Computed values

Sn2TiO4 (space group P42/mbc, no. 135) by DFT-r2SCAN -> self-trapping energy of the electron polaron 0.31 eV, self-trapped electron level depth 0.96 eV